Calculated properties

1. Pr2SbO2 [I4/mmm]: r²SCAN width of the transparency window above the lowest plasmon 0.71 eV, width of the hyperbolic energy window 1.72 eV, C* 43, L* value 46.4, CIE a* 43, yellowness (b*) -4
2. cubic LuNi₂O₄ [#227]: r²SCAN width of the transparency window above the lowest plasmon 0.33 eV, width of the hyperbolic energy window 0.00 eV, C* 5, L* value 46, CIE a* -3, yellowness (b*) -4